When TiIn3 (I4/mmm) is calculated with r²SCAN, the signed spin polarisation of the current (majority +, minority −) is 0.00 %, the ħω_p (minimum over directions) is 3.71 eV, the intraband plasma frequency maximised over crystal directions is 4.11 eV, the resistivity–MFP product is 17.3 10⁻¹⁶ Ω m², the minimum ρλ over the transport axes is 17.0 10⁻¹⁶ Ω m² and the ρλ along the worst axis is 17.9 10⁻¹⁶ Ω m².
We ran r²SCAN on V$_{3}$Hf$_{2}$Si (P6$_{3}$/mmc, No. 194) and found that its signed spin polarisation of the current (majority +, minority −) is -4 %, its ħω_p (minimum over directions) is 1.57 eV, its intraband plasma frequency maximised over crystal directions is 1.69 eV, its resistivity–MFP product is 35.3 10⁻¹⁶ Ω m², its minimum ρλ over the transport axes is 33.1 10⁻¹⁶ Ω m² and its ρλ along the worst axis is 36.5 10⁻¹⁶ Ω m².
We ran r²SCAN on NbTaN$_{2}$ (P-6m2, No. 187) and found that its signed spin polarisation of the current (majority +, minority −) is 0.00 %, its ħω_p (minimum over directions) is 0.89 eV, its intraband plasma frequency maximised over crystal directions is 1.17 eV, its resistivity–MFP product is 171.0 10⁻¹⁶ Ω m², its minimum ρλ over the transport axes is 146.7 10⁻¹⁶ Ω m² and its ρλ along the worst axis is 256.1 10⁻¹⁶ Ω m².
We ran r²SCAN on Zr$_{2}$CN (R-3m, No. 166) and found that its signed spin polarisation of the current (majority +, minority −) is 0.00 %, its ħω_p (minimum over directions) is 6.36 eV, its intraband plasma frequency maximised over crystal directions is 6.52 eV, its resistivity–MFP product is 10.9 10⁻¹⁶ Ω m², its minimum ρλ over the transport axes is 10.8 10⁻¹⁶ Ω m² and its ρλ along the worst axis is 11.0 10⁻¹⁶ Ω m².
We ran r²SCAN on Ca3ReN3 (Cmcm) and found that its signed spin polarisation of the current (majority +, minority −) is 0.00 %, its ħω_p (minimum over directions) is 1.56 eV, its intraband plasma frequency maximised over crystal directions is 1.65 eV, its resistivity–MFP product is 47.2 10⁻¹⁶ Ω m², its minimum ρλ over the transport axes is 39.1 10⁻¹⁶ Ω m² and its ρλ along the worst axis is 54.6 10⁻¹⁶ Ω m².
We ran r²SCAN on RhSrGeH (P4/mmm, No. 123) and found that its signed spin polarisation of the current (majority +, minority −) is 0.00 %, its ħω_p (minimum over directions) is 0.51 eV, its intraband plasma frequency maximised over crystal directions is 2.95 eV, its resistivity–MFP product is 41.1 10⁻¹⁶ Ω m², its minimum ρλ over the transport axes is 28.0 10⁻¹⁶ Ω m² and its ρλ along the worst axis is 631.6 10⁻¹⁶ Ω m².
When InGeTe$_{2}$ (R-3m, No. 166) is calculated with r2SCAN+rVV10, the signed spin polarisation of the current (majority +, minority −) is 0.00 %, the Fermi velocity (RMS average) is 8.42 10⁵ m/s, the ħω_p (minimum over directions) is 5.00 eV, the resistivity–MFP product is 17.1 10⁻¹⁶ Ω m², the minimum ρλ over the transport axes is 15.9 10⁻¹⁶ Ω m² and the ρλ along the worst axis is 17.7 10⁻¹⁶ Ω m².
When HgAuAg (I4mm, No. 107) is calculated with r2SCAN+rVV10, the signed spin polarisation of the current (majority +, minority −) is 0.00 %, the Fermi velocity (RMS average) is 13.53 10⁵ m/s, the ħω_p (minimum over directions) is 8.67 eV, the resistivity–MFP product is 8.9 10⁻¹⁶ Ω m², the minimum ρλ over the transport axes is 8.8 10⁻¹⁶ Ω m² and the ρλ along the worst axis is 9.0 10⁻¹⁶ Ω m².
We ran r2SCAN+rVV10 on AgTe$_{3}$ (Im-3m, No. 229) and found that its signed spin polarisation of the current (majority +, minority −) is 0.00 %, its Fermi velocity (RMS average) is 9.27 10⁵ m/s, its ħω_p (minimum over directions) is 6.75 eV, its resistivity–MFP product is 11.8 10⁻¹⁶ Ω m², its minimum ρλ over the transport axes is 11.8 10⁻¹⁶ Ω m² and its ρλ along the worst axis is 11.8 10⁻¹⁶ Ω m².
When LuSe$_{2}$S (Cmcm, No. 63) is calculated with r2SCAN+rVV10, the signed spin polarisation of the current (majority +, minority −) is 0.00 %, the Fermi velocity (RMS average) is 17.28 10⁵ m/s, the ħω_p (minimum over directions) is 0.34 eV, the resistivity–MFP product is 16.1 10⁻¹⁶ Ω m², the minimum ρλ over the transport axes is 10.7 10⁻¹⁶ Ω m² and the a-axis plasma frequency is 8.85 eV.
We ran r²SCAN on ZrSc$_{3}$N$_{4}$ (Pm-3m, No. 221) and found that its signed spin polarisation of the current (majority +, minority −) is 0.00 %, its ħω_p (minimum over directions) is 4.94 eV, its intraband plasma frequency maximised over crystal directions is 4.94 eV, its resistivity–MFP product is 18.2 10⁻¹⁶ Ω m², its minimum ρλ over the transport axes is 18.2 10⁻¹⁶ Ω m² and its ρλ along the worst axis is 18.2 10⁻¹⁶ Ω m².
When Bi$_{3}$Pb (R-3m, No. 166) is calculated with r2SCAN+rVV10, the signed spin polarisation of the current (majority +, minority −) is 0.00 %, the Fermi velocity (RMS average) is 8.33 10⁵ m/s, the ħω_p (minimum over directions) is 4.77 eV, the resistivity–MFP product is 17.2 10⁻¹⁶ Ω m², the minimum ρλ over the transport axes is 14.0 10⁻¹⁶ Ω m² and the ρλ along the worst axis is 19.4 10⁻¹⁶ Ω m².
We ran r2SCAN+rVV10 on In2BrCl2 (P4/mmm) and found that its signed spin polarisation of the current (majority +, minority −) is 0.00 %, its Fermi velocity (RMS average) is 8.31 10⁵ m/s, its ħω_p (minimum over directions) is 3.00 eV, its resistivity–MFP product is 44.0 10⁻¹⁶ Ω m², its minimum ρλ over the transport axes is 39.4 10⁻¹⁶ Ω m² and its ρλ along the worst axis is 46.8 10⁻¹⁶ Ω m².
When CdAu$_{6}$Y$_{2}$ (Fmmm, No. 69) is calculated with r²SCAN, the signed spin polarisation of the current (majority +, minority −) is 0.00 %, the ħω_p (minimum over directions) is 3.88 eV, the intraband plasma frequency maximised over crystal directions is 5.32 eV, the resistivity–MFP product is 17.4 10⁻¹⁶ Ω m², the minimum ρλ over the transport axes is 13.0 10⁻¹⁶ Ω m² and the ρλ along the worst axis is 24.0 10⁻¹⁶ Ω m².
We ran r²SCAN on ZrLu$_{3}$N$_{4}$ (Cmmm, No. 65) and found that its signed spin polarisation of the current (majority +, minority −) is 0.00 %, its ħω_p (minimum over directions) is 4.88 eV, its intraband plasma frequency maximised over crystal directions is 5.15 eV, its resistivity–MFP product is 18.2 10⁻¹⁶ Ω m², its minimum ρλ over the transport axes is 17.5 10⁻¹⁶ Ω m² and its ρλ along the worst axis is 19.6 10⁻¹⁶ Ω m².
When Ga$_{8}$CoZr$_{2}$ (P4/mmm, No. 123) is calculated with r²SCAN, the signed spin polarisation of the current (majority +, minority −) is 0.00 %, the ħω_p (minimum over directions) is 3.31 eV, the intraband plasma frequency maximised over crystal directions is 5.61 eV, the resistivity–MFP product is 14.0 10⁻¹⁶ Ω m², the minimum ρλ over the transport axes is 11.3 10⁻¹⁶ Ω m² and the ρλ along the worst axis is 26.5 10⁻¹⁶ Ω m².
When TiGeTe (P4/nmm) is calculated with r2SCAN+rVV10, the signed spin polarisation of the current (majority +, minority −) is 0.00 %, the Fermi velocity (RMS average) is 5.31 10⁵ m/s, the ħω_p (minimum over directions) is 1.13 eV, the resistivity–MFP product is 31.4 10⁻¹⁶ Ω m², the minimum ρλ over the transport axes is 22.5 10⁻¹⁶ Ω m² and the ρλ along the worst axis is 145.4 10⁻¹⁶ Ω m².
When MgSb$_{2}$ (Immm, No. 71) is calculated with r2SCAN+rVV10, the signed spin polarisation of the current (majority +, minority −) is 0.00 %, the Fermi velocity (RMS average) is 8.67 10⁵ m/s, the ħω_p (minimum over directions) is 4.84 eV, the resistivity–MFP product is 16.3 10⁻¹⁶ Ω m², the minimum ρλ over the transport axes is 12.6 10⁻¹⁶ Ω m² and the ρλ along the worst axis is 19.5 10⁻¹⁶ Ω m².
When Co$_{2}$CsP$_{2}$ (I4/mmm, No. 139) is calculated with r²SCAN, the signed spin polarisation of the current (majority +, minority −) is 0.00 %, the ħω_p (minimum over directions) is 0.92 eV, the intraband plasma frequency maximised over crystal directions is 3.80 eV, the resistivity–MFP product is 23.2 10⁻¹⁶ Ω m², the minimum ρλ over the transport axes is 15.9 10⁻¹⁶ Ω m² and the ρλ along the worst axis is 290.8 10⁻¹⁶ Ω m².
When ScOs2 (P63/mmc) is calculated with r²SCAN, the signed spin polarisation of the current (majority +, minority −) is 0.00 %.
We ran r²SCAN on GaAu$_{4}$Pt$_{2}$ (P4/mmm, No. 123) and found that its signed spin polarisation of the current (majority +, minority −) is 0.00 %, its ħω_p (minimum over directions) is 7.16 eV, its intraband plasma frequency maximised over crystal directions is 8.50 eV, its resistivity–MFP product is 10.7 10⁻¹⁶ Ω m², its minimum ρλ over the transport axes is 9.5 10⁻¹⁶ Ω m² and its ρλ along the worst axis is 11.4 10⁻¹⁶ Ω m².
When AgTe (Fm-3m) is calculated with r2SCAN+rVV10, the signed spin polarisation of the current (majority +, minority −) is 0.00 %, the Fermi velocity (RMS average) is 9.81 10⁵ m/s, the ħω_p (minimum over directions) is 7.26 eV, the resistivity–MFP product is 9.3 10⁻¹⁶ Ω m², the minimum ρλ over the transport axes is 9.3 10⁻¹⁶ Ω m² and the ρλ along the worst axis is 9.3 10⁻¹⁶ Ω m².
We ran r2SCAN+rVV10 on InPd (P6/mmm, No. 191) and found that its signed spin polarisation of the current (majority +, minority −) is 0.00 %, its Fermi velocity (RMS average) is 7.80 10⁵ m/s, its ħω_p (minimum over directions) is 3.49 eV, its resistivity–MFP product is 13.8 10⁻¹⁶ Ω m², its minimum ρλ over the transport axes is 6.8 10⁻¹⁶ Ω m² and its ρλ along the worst axis is 28.0 10⁻¹⁶ Ω m².
When Cu6Zn6Al (Fmm2) is calculated with r²SCAN, the signed spin polarisation of the current (majority +, minority −) is 0.00 %, the ħω_p (minimum over directions) is 5.34 eV, the intraband plasma frequency maximised over crystal directions is 5.40 eV, the resistivity–MFP product is 17.7 10⁻¹⁶ Ω m², the minimum ρλ over the transport axes is 17.5 10⁻¹⁶ Ω m² and the ρλ along the worst axis is 18.0 10⁻¹⁶ Ω m².
We ran r2SCAN+rVV10 on Sr2HfTaO6 (P21/c) and found that its signed spin polarisation of the current (majority +, minority −) is 0.00 %, its Fermi velocity (RMS average) is 5.26 10⁵ m/s, its ħω_p (minimum over directions) is 3.44 eV, its resistivity–MFP product is 21.5 10⁻¹⁶ Ω m², its minimum ρλ over the transport axes is 21.3 10⁻¹⁶ Ω m² and its ρλ along the worst axis is 21.8 10⁻¹⁶ Ω m².
We ran r²SCAN on ThLiSb$_{2}$ (P4/nmm, No. 129) and found that its signed spin polarisation of the current (majority +, minority −) is 0.00 %, its ħω_p (minimum over directions) is 1.60 eV, its highest plasma energy ħω_p calculated with r2SCAN is 3.95 eV, its resistivity–MFP product is 30.1 10⁻¹⁶ Ω m², its minimum ρλ over the transport axes is 22.2 10⁻¹⁶ Ω m² and its ρλ along the worst axis is 102.0 10⁻¹⁶ Ω m².
When Lu2Rh3Al9 (Cmcm) is calculated with r²SCAN, the signed spin polarisation of the current (majority +, minority −) is 0.00 %, the ħω_p (minimum over directions) is 2.45 eV, the intraband plasma frequency maximised over crystal directions is 3.87 eV, the resistivity–MFP product is 22.0 10⁻¹⁶ Ω m², the minimum ρλ over the transport axes is 17.2 10⁻¹⁶ Ω m² and the ρλ along the worst axis is 38.8 10⁻¹⁶ Ω m².
We ran r²SCAN on Sn$_{4}$Cu$_{3}$ (R-3m, No. 166) and found that its signed spin polarisation of the current (majority +, minority −) is 0.00 %, its ħω_p (minimum over directions) is 7.00 eV, its intraband plasma frequency maximised over crystal directions is 7.48 eV, its resistivity–MFP product is 10.7 10⁻¹⁶ Ω m², its minimum ρλ over the transport axes is 10.2 10⁻¹⁶ Ω m² and its ρλ along the worst axis is 11.7 10⁻¹⁶ Ω m².
We ran r²SCAN on Ga$_{3}$CsF$_{9}$ (P6/mmm, No. 191) and found that its signed spin polarisation of the current (majority +, minority −) is 0.00 %, its ħω_p (minimum over directions) is 1.76 eV, its intraband plasma frequency maximised over crystal directions is 3.19 eV, its resistivity–MFP product is 65.9 10⁻¹⁶ Ω m², its minimum ρλ over the transport axes is 37.3 10⁻¹⁶ Ω m² and its ρλ along the worst axis is 106.8 10⁻¹⁶ Ω m².
We ran r2SCAN+rVV10 on In$_{4}$Se (I4/m, No. 87) and found that its signed spin polarisation of the current (majority +, minority −) is 0.00 %, its Fermi velocity (RMS average) is 9.90 10⁵ m/s, its ħω_p (minimum over directions) is 5.74 eV, its resistivity–MFP product is 13.4 10⁻¹⁶ Ω m², its minimum ρλ over the transport axes is 10.7 10⁻¹⁶ Ω m² and its ρλ along the worst axis is 15.3 10⁻¹⁶ Ω m².
We ran r²SCAN on ZnNi$_{2}$Ge (Fm-3m, No. 225) and found that its signed spin polarisation of the current (majority +, minority −) is 0.00 %, its ħω_p (minimum over directions) is 6.94 eV, its intraband plasma frequency maximised over crystal directions is 6.94 eV, its resistivity–MFP product is 7.2 10⁻¹⁶ Ω m², its minimum ρλ over the transport axes is 7.2 10⁻¹⁶ Ω m² and its ρλ along the worst axis is 7.2 10⁻¹⁶ Ω m².
We ran r²SCAN on TaHfN$_{2}$ (P4/mmm, No. 123) and found that its signed spin polarisation of the current (majority +, minority −) is 0.00 %, its ħω_p (minimum over directions) is 9.50 eV, its intraband plasma frequency maximised over crystal directions is 9.90 eV, its resistivity–MFP product is 5.4 10⁻¹⁶ Ω m², its minimum ρλ over the transport axes is 5.4 10⁻¹⁶ Ω m² and its ρλ along the worst axis is 5.5 10⁻¹⁶ Ω m².